Simulation summary

Crystal  Space group  Method  Enthalpy of formation [eV/atom]  lab value
trigonal HfZrCSe  P3̄m1  r²SCAN  -1.3  -
orthorhombic Ti₂Sn  Pnma  r²SCAN  -0.4  -
orthorhombic MoNiIr₂  Pmmn  r²SCAN  -0.3  -
Ba4PuRu3O12  R-3m  r²SCAN  -2.4  -
Sr3Rh4Sn13  Pm-3n  r²SCAN  -0.5  -
cubic GdTl₃  Pm3̄m  r²SCAN  -0.3  formation enthalpy = -35.22 kcal/mol, or -0.3818 eV/atom (AuCu3 type, 298 K, DTA)
tetragonal PrAuSb₂  P4/nmm  r2SCAN+rVV10  -0.8  -
trigonal HfVI₆  P3̄1m  r2SCAN+U+rVV10  -0.9  -
hexagonal GdPdCd  P6̄2m  r²SCAN  -0.7  -
orthorhombic Mn₂Rh₃Ir₃  Pmmm  r²SCAN  -0.2  -
orthorhombic RbNpIrO₆  Imma  r²SCAN  -2.0  -
orthorhombic Ba₂AlNpTe₅  Cmc2₁  r2SCAN+rVV10  -1.5  -
orthorhombic BaScTe₃  Pnma  r2SCAN+rVV10  -1.5  -
Ni4PdIn  F-43m  r²SCAN  -0.1  -
monoclinic Rb₂CdUSe₄  P2/m  r2SCAN+rVV10  -1.3  -
orthorhombic La₁₂InGa₅  Immm  r²SCAN  -0.5  -
orthorhombic La₂Pd₄Pt₃  Fmmm  r²SCAN  -0.8  -
Sr2H3B5O11  C2  r²SCAN  -2.5  -
tetragonal La₂Co₂O₇  I4̄  r2SCAN+U  -2.1  -
tetragonal Li₆RuN₄  P4₂/nmc  r²SCAN  -0.5  -
Rb4IrO6  R-3c  r²SCAN  -1.2  -
monoclinic Tl₃In(AsO₄)₂  C2/m  r²SCAN  -1.3  -
NaBaP3O9  P212121  r²SCAN  -2.6  -
YGaSi  Imma  r²SCAN  -0.7  -
tetragonal Ti₂Ni₉Ru  P4/mmm  r²SCAN  -0.2  -
monoclinic VPoS₂  C2/m  r2SCAN+rVV10  -0.8  -
triclinic C₂H₈CdN₄O₈Re₂S₂  P1̄  r2SCAN+rVV10  -0.9  -
monoclinic CuCdBr₄  P2₁/c  r2SCAN+U+rVV10  -0.7  -
monoclinic BaBeTiO₄  Cm  r²SCAN  -3.2  -
tetragonal Ag₂MnGaSe₄  I4̄  r2SCAN+rVV10  -0.5  -
monoclinic Na₅SrNbP₄  Cc  r²SCAN  -0.8  -
monoclinic Sc₆Zn₃Ga  P2₁/m  r²SCAN  -0.4  -